First-principles data

We ran r2SCAN+rVV10 on a single Co adatom on Ta(110) covered by one pseudomorphic Nb layer (remark: not checked against measurements; functionals disagree on its spin; the added element's arrangement is assumed) and found that its lowest-barrier direction's hop activation energy is 0.336 eV. We ran DFT-PBEsol on O on N's site in a stack of monoclinic HfO2(010) between TiN(001) electrodes with 3.7 more O per nm² (4.2 Å inside the electrode from interface 1, at a site bonded to 6 Ti, 9.4×10¹³ per cm²) (remark: one site in one model; only its sign was checked against measurements) and found that its shift in electron barrier height (positive if the EWF increases) is 0.03 eV. When HfRhSi (Pnma) (r2SCAN structure, axes b < a < c) is calculated with hybrid DFT (HSE06), the areal ballistic conductance for transport normal to the (111) plane is 0.446 ×10¹⁵ S/m². When the elementary step CH3CHC* → CH2CHC* + H* on the Ru/Si-terminated (110) surface of RuSi in the CsCl structure type is calculated with rev-vdW-DF2 (remark: not checked against measurements), the ΔE of reaction with adsorbates at infinite separation is 0.39 eV.